Compound; Space group; Case; Functional; Result
luzonite-type In₀.₂₅Ga₀.₇₅N; -; N vacancy; r²SCAN with HSE06 band edges; PL FWHM (300 K, electron capture, initial charge +2) 0.47 eV
monoclinic GeSSe; P2₁/c; F atom occupying a Se lattice site; r²SCAN+rVV10 with HSE06 band edges; FWHM at room temperature of the luminescence from hole capture by a centre of charge -1 0.40 eV
Ba2Si5N8; Pmn21; interstitial N; r²SCAN with HSE06 band edges; FWHM at room temperature of the luminescence from hole capture by a centre of charge -1 0.68 eV
orpiment (As2S3); P21/c; P on S's site, site 4e at 0.17 0.1 0.15; r²SCAN+rVV10 with HSE06 band edges; PL FWHM (300 K, electron capture, initial charge 0) 0.31 eV